S5 Se1 Sn2 Zr1 (P3m1), biaxial ε_∥ = -0.8%, (0001) plane / PET-OMat-S+D3(BJ) (machine-learned potential) / lowest zone-centre optic mode frequency (negative when imaginary): 23.55 cm⁻¹
Au3 La2 Si1 (Pmm2) / PET-OMAD-S (machine-learned potential) (remark: doubtful: it relaxed to a cell whose proportions differ from the given one's by over 8%) / lowest zone-centre optic mode frequency (negative when imaginary): 50.07 cm⁻¹